Computed values

Within r2SCAN+rVV10, Pr7O8Te2 [I4mm] is found to have a ΔEf of -3.2 eV per atom. Br6 Ca2 Sn1 [No. 166] was studied in r2SCAN+rVV10, where its ΔEf equals -1.8 eV per atom. Within r2SCAN+rVV10, the (001) facet of N6 Pb2 Sc5 Zr2 [No. 139] is found to have a surface energy γ of 0.4 J m-2. Within r2SCAN+U, Ni1 O5 Ti2 [No. 63] is found to have a cell volume per atom of 11 Å3/atom. Within r²SCAN, the (0001) surface of Mg4Hf2C [P-3m1] is found to have a work function φ of 4.0 eV. Within r²SCAN, the (110) facet of Co2 N1 Os1 Ta3 [No. 227] (spin-paired calculation) is found to have a surface energy γ of 3.1 J m-2. Mg1 O5 Si2 [No. 15] was studied in r²SCAN, where its shear modulus equals 61 GPa and its elastic modulus (E) equals 153 GPa. ordered Mg0.2Zn0.8O [No. 82] was studied in r2SCAN+rVV10, where its mass per unit volume equals 5.18 g cm⁻³, its E_hull (compound itself excluded from the hull) equals 36 meV atom⁻¹ and its atomization energy per atom equals 4.16 eV per atom. Cr2 Cu1 O7 [No. 4] was studied in r2SCAN+U+rVV10, where its cell volume per atom equals 14 Å3/atom. Al15 Hf7 Mg1 O40 P1 [No. 6] was studied in r2SCAN0, where its calculated E_gap equals 7.4 eV. Within r²SCAN, the (01-12) facet of Ge7 Ni18 Si2 [No. 160] (spin-paired calculation) is found to have a surface energy γ of 1.8 J m-2. Within r²SCAN, Ba1 F20 Nb6 Sr2 [No. 9] is found to have a magnetic moment per atom of 0.0 μ_B/atom. Ag1 Ir1 O8 S2 [No. 12] was studied in the study of doping limits (r2SCAN, against HSE06's band edges), where its E_pin(p-type) − E_VBM equals -0.56 eV. Within r2SCAN+U, Ca8 Mn7 O48 Si17 [No. 1] is found to have a mass per unit volume of 3.46 g cm⁻³. Within HSE06+D3, Bi4 S9 Y2 [No. 12] is found to have a calculated E_gap of 2.1 eV. Within r²SCAN, In1 La1 Mg1 [No. 189] is found to have a shear modulus of 34 GPa and an elastic modulus (E) of 84 GPa. KTlGa2S4 [C2/c] was studied in r²SCAN, where its magnetic moment per atom equals 0.0 μ_B/atom. MnFe2B3 [Cmcm] was studied in r²SCAN, where its mass per unit volume equals 6.71 g cm⁻³, its E_hull (compound itself excluded from the hull) equals 17 meV atom⁻¹, its atomization energy per atom equals 5.52 eV per atom and its DOS(EF) equals 0.43 per eV per atom. Within r²SCAN, Li2PdGa [F-43m] is found to have a shear modulus of 31 GPa and an elastic modulus (E) of 82 GPa. Na1 S6 Sc1 Zr2 [No. 162] was studied in r2SCAN+rVV10, where its cell volume per atom equals 24 Å3/atom. Gd1 O28 Sn2 Ta1 V8 [No. 2] was studied in r²SCAN, where its shear modulus equals 28 GPa and its elastic modulus (E) equals 55 GPa. Within r²SCAN, Al6 Re1 [No. 63] is found to have a magnetic moment per atom of 0.0 μ_B/atom. Within HSE06, Li10Lu10O19 [C2] is found to have a calculated E_gap of 2.8 eV. In5Ga2AlAs8 [P-4] was studied in HSE06, where its calculated E_gap equals 0.8 eV.